Calculated properties

ScIrSi (Pnma); r²SCAN, with independent particles; film's extinction coefficient k at 365 nm: 2.23; film's refractive index n at 365 nm: 3.10
CsIn3Sb2Te2 (I-4m2); G0W0@r²SCAN (with r²SCAN's spin-orbit coupling added); calculated least direct gap by G0W0 with spin-orbit coupling: 0.84 eV; calculated excess of the least direct gap over the band gap by G0W0 with spin-orbit coupling: 0.00 eV